First-principles data

Crystal; Space group; System; lab value; Functional; Result
FeVO3; Cc; -; -; r²SCAN+U; "density 5.05 g/cm³; energy above the convex hull of competing phases 78 meV/atom"
NaPbSbTe3; Pmn2_1, #31; -; -; r²SCAN+rVV10; "density 6.30 g/cm³; energy above the convex hull of competing phases 8 meV/atom; atomisation energy per atom 2.93 eV per atom"
epsilon-tantalum mononitride; P-62m, #189; -; density 14.1 g/cm³ (hexagonal, directly measured, not X-ray density), cohesive energy 7.8 eV per atom (hexagonal, atomization enthalpy at 298 K, thermochemical cycle); r²SCAN; "density 14.25 g/cm³; atomisation energy per atom 7.73 eV per atom; electronic density of states at the Fermi level N(E_F) 0.082 per eV per atom"
fergusonite lanthanum niobate; -; -; density 5.906 g/cm³ (monoclinic, powder, X-ray density, XRD unit cell); r²SCAN; "density 5.85 g/cm³; energy above the convex hull of competing phases -84 meV/atom; atomisation energy per atom 7.05 eV per atom"
TiFe6Ga6; P6/mmm, #191; -; -; r²SCAN; "density 7.47 g/cm³; energy above the convex hull of competing phases 9 meV/atom; atomisation energy per atom 4.03 eV per atom; electronic density of states at the Fermi level N(E_F) 0.39 per eV per atom"
U3Ir4Ge4; P-4m2, #115; -; -; r²SCAN; "density 13.86 g/cm³; energy above the convex hull of competing phases 58 meV/atom; atomisation energy per atom 6.14 eV per atom; electronic density of states at the Fermi level N(E_F) 0.59 per eV per atom"
NaZn4As3; R-3m, #166; -; -; r²SCAN; "density 5.23 g/cm³; energy above the convex hull of competing phases -16 meV/atom; atomisation energy per atom 2.30 eV per atom"
CrCl3; P63/mcm; -; "CrCl3 (hexagonal): density 2.87 g/cm³ (298 K); CrCl3 (phase not stated): cohesive energy 3.19 eV per atom (heats of formation)"; r²SCAN; "density 2.59 g/cm³; energy above the convex hull of competing phases 33 meV/atom; atomisation energy per atom 3.34 eV per atom"
KAu4In4; I4/m, #87; NM calculation; -; r²SCAN; "density 9.24 g/cm³; atomisation energy per atom 2.93 eV per atom; electronic density of states at the Fermi level N(E_F) 0.37 per eV per atom"
CoCu3In2; P6_3/mmc, #194; -; -; r²SCAN; "density 8.99 g/cm³; energy above the convex hull of competing phases 129 meV/atom; atomisation energy per atom 3.44 eV per atom; electronic density of states at the Fermi level N(E_F) 0.29 per eV per atom"
Na2SrCdSb2; Pmc2_1, #26; -; -; r²SCAN; "density 4.58 g/cm³; energy above the convex hull of competing phases -36 meV/atom; atomisation energy per atom 2.46 eV per atom"
Y2Bi4Se9; C2/m, #12; -; -; r²SCAN+rVV10; "density 6.58 g/cm³; energy above the convex hull of competing phases 22 meV/atom; atomisation energy per atom 3.88 eV per atom"
K2BaSn4; I4/mcm, #140; -; -; GGA-PBE; "density 4.06 g/cm³; energy above the convex hull of competing phases 51 meV/atom; atomisation energy per atom 2.71 eV per atom; electronic density of states at the Fermi level N(E_F) 0.23 per eV per atom"
Na3PbCl6; P21/c; -; -; r²SCAN+rVV10; "density 3.27 g/cm³; energy above the convex hull of competing phases 67 meV/atom; atomisation energy per atom 3.12 eV per atom"
MnSbF8; Cc, #9; -; -; r²SCAN+U+rVV10; "density 3.27 g/cm³; energy above the convex hull of competing phases 34 meV/atom"
Na2FeCl4; Pbam; -; -; r²SCAN; "density 2.65 g/cm³; energy above the convex hull of competing phases 4 meV/atom; atomisation energy per atom 3.38 eV per atom"
Hf6Ti7B16; Immm, #71; -; -; r²SCAN; "density 8.27 g/cm³; energy above the convex hull of competing phases 46 meV/atom; atomisation energy per atom 6.75 eV per atom; electronic density of states at the Fermi level N(E_F) 0.41 per eV per atom"
Na3Li; Cmmm, #65; -; -; r²SCAN; "density 0.94 g/cm³; atomisation energy per atom 1.17 eV per atom; electronic density of states at the Fermi level N(E_F) 0.45 per eV per atom"
GdZnAsO; P4/nmm, #129; -; -; r²SCAN; "density 7.42 g/cm³; energy above the convex hull of competing phases -59 meV/atom; atomisation energy per atom 4.80 eV per atom"
InI2Br; P1; -; -; r²SCAN+rVV10; "density 5.07 g/cm³; energy above the convex hull of competing phases 8 meV/atom; atomisation energy per atom 2.50 eV per atom"
Y2MgSi2; P4/mbm, #127; -; -; GGA-PBE; "density 3.95 g/cm³; energy above the convex hull of competing phases -51 meV/atom; atomisation energy per atom 4.54 eV per atom; electronic density of states at the Fermi level N(E_F) 0.33 per eV per atom"
CoMn4Cr3F20; P-1, #2; -; -; r²SCAN+U; "density 3.75 g/cm³; energy above the convex hull of competing phases 34 meV/atom"
chromium tantalate (CrTaO4); I4_1md, #109; -; -; GGA-PBE; "density 7.42 g/cm³; energy above the convex hull of competing phases 6 meV/atom; atomisation energy per atom 6.60 eV per atom"
RbNb2MoRe3Te6; Pm, #6; -; -; r²SCAN; "density 7.10 g/cm³; atomisation energy per atom 4.72 eV per atom"